Computed values

When Bi2TeO6 in Cmce is calculated with r²SCAN, the density ρ is 8.81 g/cc, the energy relative to competing phases is 8 meV atom⁻¹ and the cohesion energy is 3.91 eV/atom.

We ran PBEsol on γ-Ni31Si12 and found that its elastic shear modulus is 75 GPa and its Young's modulus (Y) is 203 GPa. Measurements on Ni31Si12 (P321) find a Young's modulus of 177 GPa (average for polycrystalline thin film).

We ran r²SCAN+rVV10 on a neutral tellurium vacancy (VTe) in K3BiTe3 in P2_13 and found that its total magnetic moment change ΔM upon vacancy formation is 0.00 μB.

When η-Nb3Fe3N in Fd-3m is calculated with r²SCAN+rVV10, the bulk elastic modulus is 223 GPa.